Computed values

When tetragonal Pt₄Sn in I4/m is calculated with HSE12s (remark: without LO-TO splitting), the maximum zone-center phonon frequency (no LO-TO splitting) is 160 cm⁻¹.

We ran LDA on ScAlN2 in P2/m and found that its calculated Eg^dir is 0.606 eV.